First-principles data

Formula & Symmetry & Case & Theory & Result \\
\hline
ZrTiGeSi$_3$ & No. 5 & - & PET-OMat-S (machine-learned potential) & B$_0$ 121 GPa \\
Cd$_3$MgSn$_2$O$_8$ & No. 6 & +1% biaxial strain parallel to (100) & PBEsol & d$_{max}$ from Cd to its first coordination shell 2.566 Å; (100) out-of-plane strain -0.805 % \\